Simulation summary

| Formula | System | Theory | Remark | Result |
|---|---|---|---|---|
| Fe_1 on Pd(100) | - | r²SCAN+rVV10 | this method missed its lab check on metal adatoms; the slab's magnetism may be an artefact | E_ads (vs. isolated atom, negative = bound) -4.876 eV |
| bond-breaking step MoF5* → MoF4* + fluorine adatom on molybdenum (110) with a preadsorbed CH3 density of 7.1 nm⁻² | in-plane cell area 1.12 nm² | RPBE//rev-vdW-DF2 | the barrier may be too high, as the path starts above the reactants' lowest state | transition-state energy referenced to the vapor-phase reactant 0.22 eV; transition-state destabilization relative to the clean surface, both energies referenced to the gas (positive = less stable) 2.71 eV |
| amorphous In-Ga oxide (In:Ga = 1:5) | O atom (neighbours Ga at 1.84 Å (which has 4 O), In at 2.10 Å (6 O), In at 2.17 Å (5 O)), defect-free, quenched sample 5, 1 eV broadening, energy scale calibrated to ZnO's measured peak | LAK with a full core hole on r²SCAN geometries | not checked against measurements; a learned potential made the glass | O K-edge XANES peak height (absolute cross section, peak 1 of 4) 0.83 Mb; σ_abs at O K-edge peak 2 of 4 0.87 Mb; oxygen K-edge X-ray absorption cross section at peak 3 of 4 0.91 Mb; σ_abs at the 4th of 4 O K-edge maxima 0.41 Mb |
| amorphous InGaZnO4 | Ga atom (bonded to 4 O and 1 H; to 4 O without the defect; 1.83 Å from the defect) at an O vacancy holding one H (charge -1; as H on metal; the missing O was bonded to 2 Ga and 1 Zn; nearest metals Ga at 1.4 Å, Zn at 1.9 Å, Ga at 2.3 Å, Ga at 3.0 Å and Zn at 3.4 Å) | r2SCAN | not checked against measurements; a learned potential made the glass; it may ionize in a larger cell; metals trap two of the electrons, and in HSE06 such forms are almost never as stable as charge +1; without the cell's charged background, about 0.2 eV higher per unit of positive charge; with the core hole its sign may differ | initial-state Ga 1s core-level shift (CLS) from the mean Ga binding energy in the defect-free film -0.18 eV; initial-state gallium 1s core-electron binding energy minus that of the same atom without the defect -0.16 eV |
| Cu(111) (clean surface) | Si atom (bonded to 2 O and 2 C) of intact adsorbed SiMe2(OMe)2, adsorbed at a surface density of 1.14 × 10¹⁴ per cm² | RPBE ΔSCF on r²SCAN+rVV10 geometries | not checked against measurements; the hole is probably overscreened in this small cell | core-level Si 2p3/2 binding-energy shift (relative to Si bonded to 2 O and 2 C in gaseous SiMe2(OMe)2, after adding the adsorbate-free surface's work function) 0.16 eV |
| reaction IrCp(CO)2* → IrCp(CO)* + CO* on Ir(111) | - | harmonic transition-state theory on RPBE//rev-vdW-DF2 | an adsorbate's ring lies on the surface, and has nearly left its metal | log10 of the forward rate constant in s⁻¹ at 200 °C 13.0; log10 of the forward rate constant in s⁻¹ at 300 °C 13.1; log10 of the forward rate constant in s⁻¹ at 400 °C 13.1 |
| gas-phase dissociative electron attachment e⁻ + SbCl2(NEtMe) → SbCl2 + NEtMe⁻ | - | r²SCAN-D4//ωB97X-D3(BJ) | not checked against measurements | E_th (thermochemical, 0 K) 1.66 eV |
| amorphous 2:3:1 indium-gallium-zinc oxide | O atom (neighbours Ga at 1.96 Å (which has 4 O), In at 2.22 Å (5 O), In at 2.27 Å (5 O), In at 2.30 Å (6 O); 2.42 Å from the defect) at an O vacancy (charge +2; the missing O was bonded to 4 In; nearest metals In at 2.2 Å, In at 2.4 Å, In at 2.6 Å, Ga at 2.7 Å and In at 2.8 Å), spectral broadening 1 eV, measured ZnO peak used as the energy calibration standard | r²SCAN with a full core hole | such values missed their lab check; a learned potential made the glass | oxygen K-edge XAS onset (0.25 Mb cross-section threshold) 531.98 eV; O K-edge XAS centroid (528–548 eV) 538.33 eV; 1st peak energy in O K-XANES (of 4 peaks) 533.4 eV; energy of the 2nd of 4 peaks in the O K-edge XANES 537.6 eV; energy of the 3rd of 4 absorption maxima at the oxygen K edge 543.7 eV; location of the 4th of 4 maxima in the O K-edge absorption cross-section 547.1 eV |
| gas-phase protonolysis CpNi(NO) + HCOOH → Ni(HCOO)(NO) + CpH | - | transition-state theory with Eckart tunneling on PW6B95-D3(BJ)//ωB97X-D3(BJ) | the same calculation in ωB97M-V missed its lab check on rates; spin-contaminated; part of the path wasn't followed, so the barrier may be higher | log10 k at 100 °C (high-pressure limit, k in cm³ molecule⁻¹ s⁻¹) -24.5; log10 k at 200 °C (high-pressure limit, k in cm³ molecule⁻¹ s⁻¹) -22.1; log10 k at 300 °C (high-pressure limit, k in cm³ molecule⁻¹ s⁻¹) -20.5; log10 k at 400 °C (high-pressure limit, k in cm³ molecule⁻¹ s⁻¹) -19.4 |
| regular Si-Si bond decorated with 2 Cl near the Si(001)/nitrided SiO2 interface | in the silicon, 1.2 Å away from interface 1 | HSE06 | one site in one model; a metastable level; the passivant doesn't stay bonded at the defect; this method missed its lab check | ε(-1/-2) − E_VBM, Si 0.63 eV |
| Sb_i in amorphous Ru46W28N26 | optimized from starting points in the largest free-volume pockets, avg. over sites | r2SCAN | this method missed its lab check; a learned potential made the glass; an estimate, as the glass settled further at some sites; single hops understate the barrier to diffusion | E_sol(TS) of the lowest-barrier hop, ref. bulk Sb 2.43 eV |
| unmodified aluminum (111) | ordered monolayer of the carboxylic acid C12H22O2 (R-COOH → RCOO* + ½ H2, R = undec-10-enyl) | BEEF-vdW on rev-vdW-DF2 geometries | this kind of calculation missed its lab check | molecular areal density of lowest energy per molecule (candidates 3.63, 4.15 and 4.84) 4.15 molecules/nm² |